DFT results

With r2SCAN, we obtain for an O atom (bonded to 4 Zn at 1.93 to 2.20 Å) in amorphous In-Zn oxide (In:Zn = 1:5) (defect-free, quenched sample 3) (remark: such values missed their lab check; a learned potential made the glass) a ¹⁷O quadrupole coupling constant (C_Q) of 4.12 MHz and a quadrupolar asymmetry of 0.37.
With detailed balance with unit sticking on r2SCAN+rVV10//rev-vdW-DF2, we obtain for HiPr-amd adsorbed on Al-terminated NiAl(100) (HiPr-amd: N,N'-diisopropylacetamidine) (remark: the same calculation in rev-vdW-DF2 missed its lab check on binding energies) a log10(k_d/s⁻¹) for desorption at 200 °C of -10.8, a log10(k_d/s⁻¹) for desorption at 300 °C of -5.3 and a log10(k_d/s⁻¹) for desorption at 400 °C of -1.4.